Simulation summary

Q: What does DFT-HSE06 give for AlGaZn2Ca (Imm2) (on the lattice of LaZn2GaAl)?
A: The density of states within about 0.2 eV of the Fermi energy is 0.291 states/eV per atom.

Task: estimate the DFT-r2SCAN result for InPdRuMg (F-43m) (-1.6% biaxial strain in the (111) plane).
Answer: density of states within about 0.2 eV of the Fermi energy 0.386 states/eV per atom, Fermi velocity averaged over the Fermi surface 6.074 10⁵ m/s, E(ε) − E(0) 7.773 meV per atom and average of the two in-plane principal stresses (tension taken as positive) -5.008 GPa

Task: estimate the MS0 result for InAuMg (F-43m).
Answer: density of states within about 0.2 eV of the Fermi energy 0.378 states/eV per atom and Fermi velocity averaged over the Fermi surface 11.11 10⁵ m/s

Task: estimate the HISS result for Mn8Co (I4/mmm) (on the lattice of CoNi8).
Answer: density of states within about 0.2 eV of the Fermi energy 0.313 states/eV per atom, spin polarization ratio near the Fermi energy -34.67 % and largest local magnetic moment (spin contribution) 3.874 μ_B

Q: What does DFT-r2SCAN give for Sn5GeSi3C (Cm) (-1.5% biaxial strain in the (001) plane)?
A: The density of states within about 0.2 eV of the Fermi energy is 0.050 states/eV per atom, the E(ε) − E(0) is 4.473 meV per atom and the average of the two in-plane principal stresses (tension taken as positive) is -1.950 GPa.

Task: estimate the BEEF-vdW result for Y2PdAg (Fm-3m).
Answer: density of states within about 0.2 eV of the Fermi energy 0.761 states/eV per atom and Fermi velocity averaged over the Fermi surface 4.977 10⁵ m/s

Q: What does DFT-PBEsol give for RhNi2Mg3 (P4/mmm)?
A: The density of states within about 0.2 eV of the Fermi energy is 0.395 states/eV per atom.

Task: estimate the DFT-HSE06 result for TiCu2 (P6/mmm).
Answer: density of states within about 0.2 eV of the Fermi energy 0.553 states/eV per atom, Fermi velocity averaged over the Fermi surface 5.255 10⁵ m/s, Voigt–Reuss–Hill shear modulus 60.60 GPa, modulus of elasticity (Hill average) 158.4 GPa, C11 249.9 GPa and C12 93.98 GPa

Q: What does rev-vdW-DF2 give for AlCuNi2 (I4/mmm) (-0.5% biaxial strain in the (001) plane)?
A: The density of states within about 0.2 eV of the Fermi energy is 0.331 states/eV per atom, the Fermi velocity averaged over the Fermi surface is 6.743 10⁵ m/s, the E(ε) − E(0) is 0.314 meV per atom and the average of the two in-plane principal stresses (tension taken as positive) is -0.641 GPa.

Q: What does r2SCAN+rVV10 give for SnGaYMg (Pmmm)?
A: The density of states within about 0.2 eV of the Fermi energy is 0.385 states/eV per atom and the Fermi velocity averaged over the Fermi surface is 7.376 10⁵ m/s.

Task: estimate the DFT-HSE06 result for Al3PtTa2 (P3m1).
Answer: density of states within about 0.2 eV of the Fermi energy 0.557 states/eV per atom

Task: estimate the rev-vdW-DF2 result for TiHfSe2Te2 (P-3m1).
Answer: density of states within about 0.2 eV of the Fermi energy 0.486 states/eV per atom

Q: What does DFT-r2SCAN give for SnNb5 (Cmmm)?
A: The density of states within about 0.2 eV of the Fermi energy is 0.811 states/eV per atom.

Q: What does vdW-DF3-opt2 give for Au2AgNiIn2 (C2) (+3% biaxial strain in the (010) plane)?
A: The density of states within about 0.2 eV of the Fermi energy is 0.428 states/eV per atom.

Q: What does HSE12s give for SrInN (P4/nmm)?
A: The density of states within about 0.2 eV of the Fermi energy is 0.133 states/eV per atom, the Voigt–Reuss–Hill shear modulus is 38.91 GPa, the modulus of elasticity (Hill average) is 97.61 GPa, the C11 is 99.96 GPa, the C12 is 44.89 GPa and the C13 is 38.28 GPa.

Task: estimate the DFT-r2SCAN result for anti-CdI2-type Ti2O (P-3m1).
Answer: density of states within about 0.2 eV of the Fermi energy 0.323 states/eV per atom, Fermi velocity averaged over the Fermi surface 4.231 10⁵ m/s, unscreened plasma energy averaged over polarisation directions 3.803 eV, bare in-plane plasma frequency ωp,ab 3.172 eV, c-axis unscreened plasma energy 4.822 eV and ρ0λ averaged over transport directions 16.22 10⁻¹⁶ Ω m²

Experimentally, unstrained Fe3Al (ordered bcc, Fm-3m) has an ordered moment of 2.14 μB (for Fe, Fe site with eight Fe neighbours).
Task: estimate the DFT-HSE06 result for triiron aluminide (Fe3Al) (Fm-3m) (+1% biaxial strain in the (001) plane).
Answer: density of states within about 0.2 eV of the Fermi energy 0.408 states/eV per atom, spin polarization ratio near the Fermi energy -41.54 %, largest local magnetic moment (spin contribution) 3.011 μ_B, E(ε) − E(0) -8.922 meV per atom and average of the two in-plane principal stresses (tension taken as positive) -2.603 GPa

Task: estimate the DFT-HSE06 result for PdHf2Si2 (Immm) (at 4.5 GPa).
Answer: density of states within about 0.2 eV of the Fermi energy 0.391 states/eV per atom

Task: estimate the DFT-HSE06 result for YCo2B2 (Fddd).
Answer: density of states within about 0.2 eV of the Fermi energy 0.298 states/eV per atom

Task: estimate the DFT-r2SCAN result for AuNb2 (P4/nmm).
Answer: density of states within about 0.2 eV of the Fermi energy 0.773 states/eV per atom, unscreened plasma energy averaged over polarisation directions 4.589 eV, bare in-plane plasma frequency ωp,ab 4.598 eV, c-axis unscreened plasma energy 4.570 eV, ρ0λ averaged over transport directions 11.48 10⁻¹⁶ Ω m² and ρ0λ within the basal plane 10.79 10⁻¹⁶ Ω m²

Q: What does AM05 give for WPt2Al (P4/mmm)?
A: The density of states within about 0.2 eV of the Fermi energy is 0.660 states/eV per atom and the Fermi velocity averaged over the Fermi surface is 4.359 10⁵ m/s.

Task: estimate the WC result for GaPt5P (P4/mmm) (-4.5% uniaxial strain along [110]).
Answer: density of states within about 0.2 eV of the Fermi energy 0.209 states/eV per atom, E(ε) − E(0) 36.62 meV per atom and uniaxial normal stress (compression negative) -18.24 GPa

Q: What does DFT-PBEsol give for SmNaO2 (I4_1/amd)?
A: The density of states within about 0.2 eV of the Fermi energy is 2.155 states/eV per atom, the spin polarization ratio near the Fermi energy is 100 % and the largest local magnetic moment (spin contribution) is 5.025 μ_B.

Q: What does SCAN give for ZnPtSc (I4mm)?
A: The density of states within about 0.2 eV of the Fermi energy is 0.313 states/eV per atom and the Fermi velocity averaged over the Fermi surface is 5.509 10⁵ m/s.